Formula; Space group; System; Functional; Remark; Result
monoclinic HfO2; P21/c; Zr on Hf's site next to a vacancy of O, on the O site with 4 Hf neighbours at a mean 2.20 Å, net spin 1 μB at charge +1 and 0 μB at charge 0, in a metastable form at charge +1; DD-r2SCAN + one-dimensional multiphonon theory with HSE06 coupling; "other routes probably dominate; such values missed their lab check badly, and real capture can be far faster"; σ_n(T = 300 K) for direct multiphonon capture of an electron at a defect of charge +1 3.4e-19 cm²
4H-carborundum; -; nitrogen interstitial, total spin moment of 1 μB in the 0 charge state and 0 μB in the -1 charge state, with a metastable structure in the -1 charge state; DD-r2SCAN + one-dimensional multiphonon theory with HSE06 coupling; "from an extrapolated curve; other routes probably dominate; such values missed their lab check badly, and real capture can be far faster"; direct multiphonon-emission cross section for valence-band hole capture at room temperature, q = -1 1.3e-20 cm²